First-principles data

Ru5Rh (P-6m2), (11-20) surface, 8.1 Å film by hybrid DFT (HSE06) (remark: doubtful: it includes the strain energy of another functional's geometry) => surface energy 3.6 J m⁻²
TiTe (P4/nmm) by r²SCAN+D3(BJ) => lattice constant a 3.559 Å, cell length c 7.023 Å, volumetric mass density 6.550 g cm⁻³, average nearest-neighbor distance 2.800 Å, mean layer spacing 7.023 Å
A15 V3Ir (Pm-3n) by r²SCAN+SOC => density of states within about 0.4 eV of the Fermi energy 0.726 states/eV per atom
ordered Mg$_{0.25}$Cd$_{0.5}$Zn$_{0.25}$S (R3m, no. 160) by DFT (r2SCAN) => theoretical lowest direct bandgap 1.995 eV